Computed values

[r²SCAN+rVV10] fluorinated bixbyite In2O3(111), F areal density 3.4 × 10¹⁴ cm⁻², reaction In(dmae)* + F* + Hdmae(g) → In(dmae)2* + HF(g) (dmae = 2-dimethylaminoethoxide) at a top In atom (originally bonded to 3 O and 3 F), 1.78 nm² supercell (remark: not checked against measurements; a state may be metastable; crowded by its periodic images): reaction energy of the ligand's uptake = -0.20 eV
[RPBE//r²SCAN+rVV10] α-AlF3(01-12) with one extra AlF3 formula unit, reaction Al(PEt3)* + PEt3(g) → Al(PEt3)2* at the added Al atom (originally bonded to 5 F), 1.92 nm² supercell (remark: not checked against measurements; a state may be metastable): reaction energy of the ligand's uptake = -0.59 eV
[r²SCAN+rVV10] β-ZrF4(100) with one added ZrF4 unit, reaction Zr(NH2)2* + F* + NH3(g) → Zr(NH2)3* + HF(g) at the added Zr atom (originally bonded to 6 F), 1.54 nm² cell (remark: not checked against measurements; a state may be metastable): reaction energy of the ligand's uptake = 0.88 eV
[HSE06-D3(BJ)//r²SCAN+rVV10] beta-PbF2 (111), reaction Pb(HCOO)* + F* + HCOOH(g) → Pb(HCOO)2* + HF(g) at a top Pb atom (originally bonded to 7 F), 1.35 nm² supercell (remark: not checked against measurements; may include a rearrangement of the surface): reaction energy of the ligand's uptake = 0.03 eV
[rev-vdW-DF2//r²SCAN+rVV10] clean surface of amorphous Al2O3, reaction Al(OCH3)* + CH3OH(g) → Al(OCH3)2* + H* (on O) at a top Al atom (originally bonded to 3 O), 1.11 nm² supercell (remark: not checked against measurements; one patch of a glass that a learned potential made): reaction energy of the ligand's uptake = -1.97 eV
[ωB97M-V//r²SCAN+rVV10] amorphous SiO2 bearing 1.4 free OH groups per nm², reaction Si(hfac)* + Hhfac(g) → Si(hfac)2* + H* (on O) at a top Si atom (originally bonded to 4 O), 1.45 nm² supercell (remark: not checked against measurements; a state may be metastable; another Si also takes a fifth neighbour, which the equation doesn't show; crowded by its periodic images; one patch of a glass that a learned potential made; the site is in a strained three-membered ring; the surface is metastable, as it has a lower form): reaction energy of the ligand's uptake = -0.95 eV
[ωB97M-V//r²SCAN+rVV10] LaCl3(10-10), reaction La(OH)* + Cl* + H2O(g) → La(OH)2* + HCl(g) at a top La atom (originally bonded to 8 Cl), 1.96 nm² supercell (remark: not checked against measurements): reaction energy of the ligand's uptake = 0.29 eV
[r²SCAN+rVV10] Ni(111) with an adatom, reaction Ni* + PF3(g) → Ni(PF3)* at the added Ni atom (originally bonded to 3 Ni), 1.30 nm² cell (remark: not checked against measurements; a state may be metastable): reaction energy of the ligand's uptake = -1.66 eV
[r²SCAN+rVV10] GaF3(01-12) with an extra GaF3 formula unit, reaction Ga(NMe2)2* + F* + Ga(NMe2)3(g) → Ga(NMe2)3* + GaF(NMe2)2(g) at the added Ga atom (originally bonded to 6 F), 2.01 nm² supercell (remark: not checked against measurements; a state may be metastable): reaction energy of the ligand's uptake = 0.22 eV
[ωB97M-V//r²SCAN+rVV10] CdF2(111), reaction Cd* + F* + HI(g) → CdI* + HF(g) at a top Cd atom (originally bonded to 7 F), 1.50 nm² supercell (remark: not checked against measurements): reaction energy of the ligand's uptake = -1.19 eV
[r²SCAN+rVV10] GaN(0001) with 3 Cl per 4 outermost Ga atoms, reaction GaI* + Cl* + HI(g) → GaI2* + HCl(g) at a top Ga atom (originally bonded to 3 N and 2 Cl), 1.05 nm² supercell (remark: not checked against measurements; a state may be metastable; the polar slab has an unscreened field): reaction energy of the ligand's uptake = 3.17 eV
[rev-vdW-DF2//r²SCAN+rVV10] 5-fold site on the CrF3(01-12) surface, reaction Cr* + F* + H(Me2amd)(g) → Cr(Me2amd)* + HF(g) (Me2amd = N,N'-dimethylacetamidinate) at a top Cr atom (originally bonded to 5 F), 1.27 nm² supercell (remark: not checked against measurements; its electronic state is in doubt): reaction energy of the ligand's uptake = -1.53 eV
[r²SCAN+rVV10] 5-fold site on the FeF3(01-12) surface, reaction Fe(acac)* + F* + Hacac(g) → Fe(acac)2* + HF(g) at a top Fe atom (originally bonded to 5 F), 1.33 nm² supercell (remark: not checked against measurements; a state may be metastable; crowded by its periodic images): reaction energy of the ligand's uptake = 0.31 eV
[r²SCAN+rVV10] ScF3(100) (6-fold coordinated site), reaction Sc* + F* + CH3OH(g) → Sc(OCH3)* + HF(g) at a top Sc atom (originally bonded to 6 F), 1.62 nm² supercell (remark: not checked against measurements): reaction energy of the ligand's uptake = 0.32 eV
[RPBE//r²SCAN+rVV10] β-Si3N4(0001) with 6.0 F and 6.0 NH per nm², reaction Si* + F* + CH3SH(g) → Si(SCH3)* + HF(g) at a top Si atom (originally bonded to 3 N and 1 F), 1.50 nm² cell (remark: not checked against measurements): reaction energy of the ligand's uptake = 1.17 eV
[r²SCAN+rVV10] bare Cu2O(111), reaction CuCl(PMe3)* + PMe3(g) → CuCl(PMe3)2* at a top Cu atom (originally bonded to 1 O), 1.24 nm² cell (remark: not checked against measurements; a state may be metastable; its electronic state is in doubt): reaction energy of the ligand's uptake = -1.53 eV
[HSE06-D3(BJ)//r²SCAN+rVV10] bare CaO(100), reaction CaCl2* + NH3(g) → CaCl2(NH3)* at a top Ca atom (originally bonded to 5 O), 1.37 nm² cell (remark: not checked against measurements; a state may be metastable): reaction energy of the ligand's uptake = -0.12 eV
[ωB97M-V//r²SCAN+rVV10] pristine MgO(100) surface, reaction MgCl2* + THF(g) → MgCl2(THF)* at a top Mg atom (originally bonded to 5 O), 1.41 nm² supercell (remark: not checked against measurements; a state may be metastable): reaction energy of the ligand's uptake = -1.23 eV
[r²SCAN+rVV10] LaF3(0001), reaction La(tfac)* + F* + Htfac(g) → La(tfac)2* + HF(g) (tfac = trifluoroacetylacetonate) at a top La atom (originally bonded to 9 F), 1.33 nm² supercell (remark: not checked against measurements; a state may be metastable): reaction energy of the ligand's uptake = 0.03 eV
[ωB97M-V//r²SCAN+rVV10] a-HfOF2, reaction Hf* + F* + H2(g) → HfH* + HF(g) at a top Hf atom (originally bonded to 6 F), 1.39 nm² supercell (remark: not checked against measurements; one site of one small amorphous model): reaction energy of the ligand's uptake = 2.16 eV
[r²SCAN+rVV10] YF3(010), reaction YI* + F* + SiI4(g) → YI2* + SiFI3(g) at a top Y atom (originally bonded to 8 F), 1.66 nm² supercell (remark: not checked against measurements): reaction energy of the ligand's uptake = -0.38 eV
[RPBE//r²SCAN+rVV10] CuCl2(001), reaction Cu* + Cl* + Hacnac(g) → Cu(acnac)* + HCl(g) (acnac = 4-iminopent-2-en-2-olate) at a top Cu atom (originally bonded to 4 Cl), 1.67 nm² supercell (remark: not checked against measurements; a lower magnetic state may exist; its electronic state is in doubt): reaction energy of the ligand's uptake = 1.03 eV
[HSE06-D3(BJ)//r²SCAN+rVV10] CuCl(110), reaction Cu* + Cl* + CF3COOH(g) → Cu(CF3COO)* + HCl(g) at a top Cu atom (originally bonded to 3 Cl), 1.60 nm² supercell (remark: not checked against measurements; the whole slab distorted, so it may not be the real surface): reaction energy of the ligand's uptake = 1.04 eV
[r²SCAN+rVV10] SnF4(001), reaction Sn* + F* + NH3(g) → Sn(NH2)* + HF(g) at a top Sn atom (originally bonded to 6 F), 1.65 nm² cell (remark: not checked against measurements): reaction energy of the ligand's uptake = 0.08 eV